Simulation summary

[DFT (r2SCAN)] Sc6Hf2N7 (Fm-3m): net moment = 0.0 μB per atom
[r2SCAN+rVV10] tetragonal Ta7S2 (I4/mmm, No. 139): net moment = 0.0 μB per atom
[r2SCAN+rVV10] orthorhombic Sr3As4Te4 (Pmn21, No. 31): net moment = 0.0 μB per atom
[r2SCAN+rVV10] tetragonal BiNi5S4 (P4/mmm, No. 123): net moment = 0.0 μB per atom